Within DFT (r2SCAN), tetragonal AlIn3P4 (I-42m) ((100) biaxial strain, ε = -1.6%) is found to have a unit cell dimension c of 11.39 Å, a density of 4.299 g/cm³, an average distance from each atom to its closest neighbor of 2.433 Å, a shortest In nearest-neighbour distance of 2.535 Å, a largest In–ligand distance in the first coordination shell of 2.553 Å and an εzz (z normal to the (100) plane) of 1.673 %. Hg7Sn (Fm-3m) was studied in DFT-PBEsol, where its mean atomic volume equals 23.6 Å^3/atom. HfIrCu (Cmcm) (+1.6% biaxial strain in the (010) plane, other dimensions held) was studied in DFT-PBEsol, where its mean density of states in a window of roughly ±0.2 eV centred on EF equals 0.594 states/eV per atom, its strain energy equals 11.09 meV per atom and its average in-plane stress (tensile positive) equals 6.748 GPa. trigonal NbZr3Si2C2 (P3m1) was studied in PET-OMat-S (machine-learned potential), where its K0 equals 155 GPa.